Calculated properties

We ran RPA@r²SCAN on TaOs$_{2}$In in Fm$\bar{3}$m (remark: doubtful: it includes the strain energy of another functional's geometry) and found that its formation energy from the elements is -0.12 eV atom⁻¹.

When Ti$_{3}$Ag in P4/mmm is calculated with rMS-RPBEl, the formation energy from the elements is -0.05 eV atom⁻¹.

When HgGa4As4Se in R3m is calculated with PET-MAD-S 1.6 (machine-learned potential), the formation energy from the elements is -0.41 eV atom⁻¹.

When Ba$_{2}$AgMg in Amm2 is calculated with DFT-r2SCAN, the formation energy from the elements is -0.12 eV atom⁻¹.

We ran SCAN on Ag3B in P6322 and found that its formation energy from the elements is 0.51 eV atom⁻¹.

When Zr2Cu4SiGe3 in Amm2 is calculated with DFT-r2SCAN, the formation energy from the elements is -0.37 eV atom⁻¹.

When ordered Rb$_{0.5}$Cs$_{0.5}$ZnAs$_{0.75}$P$_{0.25}$ in Cm is calculated with DFT-HSE06, the formation energy from the elements is -0.51 eV atom⁻¹.

We ran DFT-r2SCAN on LiHg$_{2}$TlSeS$_{3}$ in Cm and found that its formation energy from the elements is -0.50 eV atom⁻¹.